Computed values

At the DFT-r2SCAN level, a Zn atom (neighbours O at 1.92, 1.96, 2.05 and 2.11 Å; H at 2.23 Å; nearest metal Zn at 2.97 Å; 2.23 Å from the defect) at interstitial H (charge 0; as H on metal; nearest metals Zn at 1.7 Å, Zn at 2.2 Å, Zn at 2.6 Å, In at 2.6 Å and Zn at 2.6 Å) in amorphous indium zinc oxide with an atomic In:Zn ratio of 1:5 (remark: a learned potential made the glass; the isotropic part lacks core polarization; this form is never the stable one in HSE06) shows an isotropic part of the ⁶⁷Zn hyperfine interaction of -19.2 MHz, a principal value of A(⁶⁷Zn) with the smallest magnitude of -18.1 MHz, an intermediate-magnitude principal component of the zinc-67 hyperfine interaction of -18.2 MHz and a principal ⁶⁷Zn hyperfine coupling constant of largest magnitude of -21.2 MHz.
According to transition-state theory on rev-vdW-DF2//r2SCAN+rVV10, the reaction Ru(PhEt)(Et-chd·H)* + H2 → RuH(PhEt)(Et-chd·H)* + H* (with that H on an atom that held the fragment) on O-Ru(PhEt)(Et-chd·H)* on a-SiO2 (4.1 OH per nm²), formed by reaction of Ru(PhEt)(Et-chd) with O-H* (1.45 nm² slab cell, gas phase at 10 Pa) (remark: not checked against measurements; a by-product's leaving isn't counted; a lower path may exist; a product has no bond to the surface, and might desorb; one patch of a glass that a learned potential made; other bonds change too; the precursor's own reaction is doubtful; the product can fall back, so it assumes a further step that takes 1 s; the saddle may be that of another motion; the slab has a lower form; with estimated vibrations) has a log10 of the site-normalized net reaction rate in s⁻¹ at 150 °C, with competing channels neglected of -6.5, a log10 of the site-normalized net reaction rate in s⁻¹ at 250 °C, with competing channels neglected of -7.1, a log10 of the site-normalized net reaction rate in s⁻¹ at 350 °C, with competing channels neglected of -7.6 and a log10 of the site-normalized net reaction rate in s⁻¹ at 450 °C, with competing channels neglected of -7.9.
According to DFT-r2SCAN, an O atom (bonded to 3 In and 1 Ga; to 2 In and 1 Ga without the defect; 2.49 Å from the defect) at interstitial H (charge -1; as H on metal; nearest metals Zn at 1.7 Å, In at 1.9 Å, Ga at 2.4 Å, Zn at 3.2 Å and In at 3.3 Å) in amorphous InGaZnO_x (In/Ga/Zn molar ratio 3/1/2) (remark: such values missed their lab check; a learned potential made the glass; usually not the lowest form at this charge) has an oxygen-17 quadrupolar coupling C_Q of -3.37 MHz and a quadrupolar asymmetry of 0.78.
According to rev-vdW-DF2, the reaction Ti(NH2)I2* → Ti(NH2)I* + I* on N/Ti-terminated TiN(100) has a TS Ti···I distance (bond cleavage) of 3.98 angstrom, an imaginary frequency of the transition state (magnitude, rigid slab) of 17 1/cm, a q_Bader(ads) at the TS of -0.51 e and a ZPE difference between transition state and initial state of -0.01 eV.
According to DFT-HSE06, a hydrogen atom occupying an oxygen lattice site (H_O) in beta-Ga2O3 (Wyckoff position 4i, 3-fold coordinated by Ga at 1.87 Å on average, Δμi = 0 for all elements (elemental references)) (remark: not checked against measurements) has a defect formation enthalpy with the Fermi energy at midgap of 2.96 eV, an equilibrium charge state for a mid-gap Fermi level of 1 e and a defect formation energy at the valence band maximum (q = +1) of 0.85 eV.
According to transition-state theory on optB88-vdW//r2SCAN+rVV10, CF3COOH adsorbed on bare tungsten(110) (1.13 nm² supercell) (remark: not checked against measurements) has an activation energy of non-dissociative desorption at 250 °C (Arrhenius) of 2.15 eV, a log10 of the molecular desorption rate constant in s⁻¹ at 150 °C of -6.9, a log10 of the molecular desorption rate constant in s⁻¹ at 250 °C of -2.0, a log10 of the molecular desorption rate constant in s⁻¹ at 350 °C of 1.3 and a log10 of the molecular desorption rate constant in s⁻¹ at 450 °C of 3.7.
According to rev-vdW-DF2 with HSE06 band edges, an iron interstitial (Fe_i) in hexagonal CdS (Δμi = 0 for all elements, relative to the elemental phases) (remark: a lower state may be missing; not checked against measurements) has a defect formation enthalpy with the Fermi energy at midgap of 1.75 eV and an equilibrium charge state for a mid-gap Fermi level of 2 e.
According to HSE06-D3(BJ)//r2SCAN+rVV10, the reaction SiH2* → SiH* + H* (decomposition of an adsorbed fragment; the group's H moves to a surface Si atom that is two bonds from its site) bridging the two atoms of one dimer (Si and Si) on otherwise adsorbate-free Si(001)-2×1 at −3.0% in-plane strain (2.22 nm² surface cell) (remark: not checked against measurements) has a reaction energy for forming the product at the most favourable site found of 0.13 eV.